First-principles data

Task: estimate the PBEsol, with the gap widened to HSE06's result for Zn2GeSiN4 (I-4) (carriers: electrons).
Answer: optical dielectric constant ε_∞ with the gap opened to match HSE06 4.9 and static dielectric constant ε_0 with a scissor correction to the HSE06 gap 9.5

Q: What does DFT (r2SCAN) give for PtTe (R-3m)?
A: The second-largest principal plasma energy ħω_p as a fraction of the largest is 1, the solar-weighted absorptance of a planar surface is 37 %, the T_vis (daylight, 10 nm thick film) is 23 %, the quasi-static Q_LSPR (−ε_1/ε_2) at 633 nm is 0.15, the reflectance R at λ = 633 nm is 60 % and the variation of reflectance R with polarisation at 633 nm is 6 points.

Q: What does r2SCAN+rVV10 give for Ba3Sc2Si3Te12 (Ia-3d)?
A: The shear elastic modulus is 17 GPa and the tensile modulus is 45 GPa.

Task: estimate the DFT (r2SCAN) result for Zr3AlB5 (R32).
Answer: crystal density 5.66 g cm⁻³, atomization energy per atom 6.50 eV/atom and N(E_F) 0.11 per eV per atom

Task: estimate the MPB, on r2SCAN+rVV10 with the gap of HSE06 result for TaIrSn (F-43m).
Answer: smallest centre-to-centre separation of a waveguide pair at λ = 1550 nm 822 nm

Q: What does a thermal average over PBEsol's bands (fitted to HSE06's, with spin-orbit coupling) give for HgBeTe2 (I-42d) (carriers: holes)?
A: The m*_h,cond (HSE06 bands) is 0.460 m_0.

Task: estimate the G₀W₀@r2SCAN, with spin-orbit coupling where it matters, at 300 K result for Cs2Pd3PtSe6 (R-3m) (start: r²SCAN, carriers: electrons).
Answer: conduction-band density of states mass from G₀W₀ 2.21 m_0

Q: What does DFT (r2SCAN) give for Ti4C3O (Pm-3m)?
A: The r2SCAN resistivity of a square wire of width 8 nm at 300 K is 30.4 μΩ cm.